Calculated properties

DFT (r2SCAN) predicts that K₂Zr(BO₃)₂ in R-3m has a m_n* parallel to the (001) plane of 0.99 m_e and a m_e* along c of 1.9 m_e.
r²SCAN+rVV10 predicts that BiAuIn₄Se₈ in R3m has a m_n* parallel to the (001) plane of 0.34 m_e and a m_e* along c of 0.16 m_e.
r²SCAN+rVV10 predicts that Tl3Y2BiS6 in C2/m has an electron effective mass at 2° from [10−1] of 0.21 m_e and an electron mass transverse to that direction of 0.40 m_e.
DFT (r2SCAN) predicts that TmBi2O4I in P4/mmm has a m_n* parallel to the (001) plane of 0.19 m_e and a m_e* along c of 0.45 m_e.
r²SCAN+rVV10 predicts that Cu₂U₃O₈(CO₃)₂(OH)₂·4H₂O in P-1 has an electron effective mass at 5° from [111] of 12 m_e and an electron effective mass at 15° from [10−1] of 50 m_e.
DFT (r2SCAN) predicts that CaSnGe2O6 in C2/c has an electron effective mass in a direction tilted 4 degrees from the c axis of 0.59 m_e, an electron m* (∥ b) of 1.9 m_e and a m_e* at 4° from the (100) plane normal of 2.0 m_e.
r²SCAN+rVV10 predicts that Cd(PF6)Cl in P1 has an effective electron mass in the a direction of 0.31 m_e, an electron effective mass in a direction tilted 18 degrees from the perpendicular to the ab plane of 0.88 m_e and an effective electron mass along a direction 21° from [010] of 0.98 m_e.
DFT (r2SCAN) predicts that Ta2RuPdSn2 in I-42d has a m_n* parallel to the (001) plane of 0.76 m_e and a m_e* along c of 1.4 m_e.
DFT (r2SCAN) gives Gd₂ZnPo₂O₆(SO₄)₂ in P-1 an electron effective mass at 19° from [11−1] of 42 m_e.
DFT (r2SCAN) gives AuAsOSe in P2₁ a m_e* (4° from [100]) of 0.58 m_e, an electron m* (∥ b) of 0.94 m_e and an electron effective mass in a direction tilted 4 degrees from the perpendicular to the ab plane of 6.0 m_e.
DFT (r2SCAN) gives RbHS₂O₇ in P2₁/c an electron effective mass at 8° from [10−1] of 0.54 m_e and an electron mass transverse to that direction of 0.72 m_e.
DFT (r2SCAN) gives Ba₃Ge₂B₆O₁₆ in P-1 a m_e* (9° from [100]) of 0.60 m_e, an electron effective mass in a direction tilted 7 degrees from the perpendicular to the ab plane of 0.66 m_e and an effective electron mass along a direction 7° from [010] of 0.78 m_e.
DFT (r2SCAN) gives CuCd₂NpO₆ in C2/m a m_e* along c of 1.8 m_e and an electron m* (∥ b) of 1.8 m_e.
DFT (r2SCAN) gives ZnTe₆O₁₃ in R-3 a m_n* parallel to the (001) plane of 3.6 m_e and a m_e* along c of 6.2 m_e.
r²SCAN+rVV10 predicts that C₁₇H₁₈O₃S in P-1 has a m_e* (7° from [100]) of 16 m_e and an electron effective mass at 16° from [01−1] of 50 m_e.
r²SCAN+rVV10 predicts that USn₂Cl₈ in C2/m has an electron m* (∥ b) of 3.4 m_e and an effective electron mass in the a direction of 3.7 m_e.